Computed values

SCAN predicts that cubic CsGeBr3 (#221) has a volume of 34 Å³ per atom.

GGA-PBEsol predicts that zinc blende SiGe (#216) (biaxially strained by -2.4% in the (001) plane) has an energy relative to the unstrained cell of 12.25 meV/atom and a mean in-plane stress, positive in tension of -3.912 GPa.

WC predicts that zinc blende BeTe has a calculated band gap of 1.8 eV. Experiment gives it a band gap of 2.8 eV (indirect).

PET-OMAD-S (machine-learned potential) predicts that 3R-InCuO2 (external pressure of 6 GPa) has a bulk modulus of 159 GPa.

GGA-PBE gives D022 Al3V (uniaxial [110] strain of -2.4%) a volume of 14 Å³ per atom.

PET-OMAD-S (machine-learned potential) predicts that rhombohedral ScNaS2 (#166) has a bulk modulus of 53 GPa.

GGA-PBEsol gives wurtzite ZnO (P63mc) (+3.6% biaxial strain in the (0001) plane) a hole mass (harmonic mean over directions) of 0.371 m_e, an energy relative to the unstrained cell of 19.34 meV/atom and a mean in-plane stress, positive in tension of 7.026 GPa. Experimentally, unstrained ZnO (wurtzite, P63mc) has a hole mass of 0.59 m_e.

r²SCAN predicts that fcc La (#225) has a density of states within about 0.2 eV of the Fermi level of 1.802 states/eV per atom, a mean Fermi velocity of 4.213 10⁵ m/s, a Drude plasma energy (mean over directions) of 5.497 eV and a resistivity times mean free path, ρλ (mean over directions) of 7.944 10⁻¹⁶ Ω m².

HSE06@PBE gives low quartz (SiO2) (+2.4% (0001) biaxial strain, out-of-plane dimension fixed) a calculated band gap of 7.5 eV. In experiments on unstrained SiO2 (α-quartz, P3121), the band gap is 8.9 eV.

GGA-PBEsol predicts that orthorhombic SnBa (#63) (remark: doubtful) has an electron-phonon coupling constant λ of 0.184 and an electrons' mean free path at 300 K of 9.018 nm.

PET-OMat-S (machine-learned potential) gives hexagonal TaZrC2 (#187) a volume of 12 Å³ per atom.

CHGNet 0.3.0+D3(BJ) (machine-learned potential) gives trigonal AlBaGeH (#156) (biaxially strained by +2% in the (0001) plane) an energy relative to the unstrained cell of 3.410 meV/atom and a mean in-plane stress, positive in tension of 1.378 GPa.

GGA-PBE predicts that D022 NbAl3 (I4/mmm) (+2% uniaxial strain along [110], other dimensions held) has a density of states within about 0.2 eV of the Fermi level of 0.137 states/eV per atom, an energy relative to the unstrained cell of 5.733 meV/atom and a uniaxial stress, positive in tension of 5.577 GPa.

GGA-PBE predicts that rock salt TaC (#225) has a density of states within about 0.4 eV of the Fermi level of 0.303 states/eV per atom.

PET-OMat-S (machine-learned potential) gives wurtzite MgSe (#186) (external pressure of 1.5 GPa) a mean lattice thermal conductivity at 300 K of 16.51 W/(m K), a lattice thermal conductivity across the c axis at 300 K of 15.54 W/(m K), a lattice thermal conductivity along the c axis at 300 K of 18.45 W/(m K) and a mean lattice thermal conductivity at 300 K with a single isotope of each element of 17.64 W/(m K).

TPSS predicts that cubic CaF2 has an electron effective mass of 0.56 electron masses.